Crystal & Case & Theory & Remark & Result \\
\hline
OH-terminated amorphous Al$_{2}$O$_{3}$ (7.2 OH nm⁻²) & reaction OH* + ethanedithiol → C2H5S2* + H2O (ethanedithiol = 1,2-ethanedithiol), 1.11 nm² cell, gas at 10 Pa & transition-state theory on rev-vdW-DF2//r2SCAN+rVV10 & this method missed its lab check on sticking probabilities; one patch of a glass that a learned potential made; the slab has a lower form & Arrhenius activation energy referenced to the adsorbed state at 250 °C 0.54 eV; common logarithm of the forward reaction rate coefficient (per second, from the adsorbed state) at 250 °C 6.2; log10 k$_{r}$ (reverse reaction, k$_{r}$ in s⁻¹) at 250 °C 11.1; log10 of the reaction probability per surface collision at 250 °C -3.3 \\
clean Ru(0001) & reaction Hf(OiPr)4 → C12H27HfO4* + H* (by C-H scission; Hf(OiPr)4 = tetraisopropoxohafnium) at a full inhibitor layer of (dimethylamino)trimethylsilane (bound by SiMe3(NMe2) → SiC5H14N* + ½ H2; 1.9 per nm²), less one molecule per cell,, 1.57 nm² cell, gas at 10 Pa & transition-state theory on rev-vdW-DF2//r2SCAN+rVV10 & not checked against measurements; with estimated vibrations & Arrhenius activation energy referenced to the adsorbed state at 250 °C 0.82 eV; common logarithm of the forward reaction rate coefficient (per second, from the adsorbed state) at 250 °C 5.2; log10 k$_{r}$ (reverse reaction, k$_{r}$ in s⁻¹) at 250 °C 5.8; log10 of the reaction probability per surface collision at 250 °C -0.4 \\
amorphous SiO2 with 4.1 OH per nm² & reaction O-H* + Si(nPr)Cl3 → O-Si(nPr)Cl2* + HCl (Si(nPr)Cl3 = trichloro(propyl)silane), 1.45 nm² cell, gas at 10 Pa & transition-state theory on rev-vdW-DF2//r2SCAN+rVV10 & this method missed its lab check on sticking probabilities; one patch of a glass that a learned potential made; the slab has a lower form & Arrhenius activation energy referenced to the adsorbed state at 250 °C 1.29 eV; common logarithm of the forward reaction rate coefficient (per second, from the adsorbed state) at 250 °C -1.0; log10 k$_{r}$ (reverse reaction, k$_{r}$ in s⁻¹) at 250 °C -2.8; log10 of the reaction probability per surface collision at 250 °C -12.2 \\
amorphous Si3N4 with 4.3 NH2 and 4.3 NH per nm² & reaction C2H3O2* + H2 → AcOH + H* at a full inhibitor layer of acetic acid (bound by AcOH + NH2* → C2H3O2* + NH3; 4.3 per nm²), 1.16 nm² cell, gas at 10 Pa & transition-state theory on optB88-vdW//r2SCAN+rVV10 & r2SCAN+rVV10 missed its lab check on layers' densities and losses; its edge-sharing tetrahedra may be unusually reactive; one patch of a glass that a learned potential made; the slab has a lower form & Arrhenius activation energy referenced to the adsorbed state at 250 °C 2.04 eV; common logarithm of the forward reaction rate coefficient (per second, from the adsorbed state) at 250 °C -10.4; log10 k$_{r}$ (reverse reaction, k$_{r}$ in s⁻¹) at 250 °C -2.5; Arrhenius activation energy for product desorption into the gas phase at 250 °C 0.70 eV; decadic logarithm of the rate constant for release of the gaseous product from the surface in s⁻¹ at 250 °C 10.0; log10 of the reaction probability per surface collision at 250 °C -22.7 \\
OH-terminated amorphous HfO$_{2}$ (6.7 OH nm⁻²) & reaction [C6H6N]* + Hf(MeCp)2Me2 → Me* + [C6H6N]Hf(MeCp)2Me (Hf(MeCp)2Me2 = dimethylbis(methylcyclopentadienyl)hafnium) at a full inhibitor layer of aniline (bound by aniline + OH* → C6H6N* + H2O; 4.2 per nm²), 1.19 nm² cell, gas at 10 Pa & transition-state theory on r2SCAN+rVV10 & not checked against measurements; a higher saddle may lie on the way; crowded by its periodic images; from a constrained structure, not a true saddle; one patch of a glass that a learned potential made; with estimated vibrations & Arrhenius activation energy referenced to the adsorbed state at 250 °C 2.27 eV; log₁₀ of the Arrhenius prefactor for the surface reaction starting from the adsorbed state, in s⁻¹, at 250 °C 11.3; common logarithm of the forward reaction rate coefficient (per second, from the adsorbed state) at 250 °C -10.6 \\
clean Mo(110) & reaction EtOH → OEt* + H* (by O-H scission; EtOH = ethanol), 1.12 nm² cell, gas at 10 Pa & transition-state theory on optB88-vdW//r2SCAN+rVV10 & r2SCAN+rVV10 missed its lab check on sticking probabilities & Arrhenius activation energy referenced to the adsorbed state at 250 °C 0.11 eV; common logarithm of the forward reaction rate coefficient (per second, from the adsorbed state) at 250 °C 12.0; log10 k$_{r}$ (reverse reaction, k$_{r}$ in s⁻¹) at 250 °C -3.9; log10 of the reaction probability per surface collision at 250 °C 0.0 \\
clean Cu(111) & reaction Ru(tmm)(CO)3 → Ru(tmm)(CO)2* + CO* (Ru(tmm)(CO)3 = tricarbonyl(trimethylenemethane)ruthenium) at a full inhibitor layer of 1-hexyne (bound by BuCCH → C6H9* + ½ H2; 6.1 per nm²), 1.48 nm² cell, gas at 10 Pa & transition-state theory on optB88-vdW//r2SCAN+rVV10 & not checked against measurements; a surface atom is drawn up, over an unknown barrier; from a constrained structure, not a true saddle; its electronic state is in doubt; with estimated vibrations & Arrhenius activation energy referenced to the adsorbed state at 250 °C 3.19 eV; common logarithm of the forward reaction rate coefficient (per second, from the adsorbed state) at 250 °C -17.7; log10 of the reaction probability per surface collision at 250 °C -32.7 \\
W(110) with a (2×1) array of threefold-coordinated O adatoms at a coverage of 0.5 ML & reaction BuSH → SBu* + H* (by S-H scission, on the surface's metal atoms; BuSH = butanethiol), 1.13 nm² cell, gas at 10 Pa & transition-state theory on rev-vdW-DF2//r2SCAN+rVV10 & this method missed its lab check on sticking probabilities & Arrhenius activation energy referenced to the adsorbed state at 250 °C 0.26 eV; common logarithm of the forward reaction rate coefficient (per second, from the adsorbed state) at 250 °C 10.3; log10 k$_{r}$ (reverse reaction, k$_{r}$ in s⁻¹) at 250 °C -1.2; log10 of the reaction probability per surface collision at 250 °C 0.0 \\
TiN(111), with a full layer of NH in the places of the next N & reaction N-H* + Hf(NMe2)4 → N-Hf(NMe2)3* + HNMe2 (Hf(NMe2)4 = tetrakis(dimethylamido)hafnium), 0.93 nm² cell, gas at 10 Pa & transition-state theory on optB88-vdW//r2SCAN+rVV10 & r2SCAN+rVV10 missed its lab check on sticking probabilities; crowded by its periodic images & Arrhenius activation energy referenced to the adsorbed state at 250 °C 0.74 eV; common logarithm of the forward reaction rate coefficient (per second, from the adsorbed state) at 250 °C 3.5; log10 of the reaction probability per surface collision at 250 °C -6.9 \\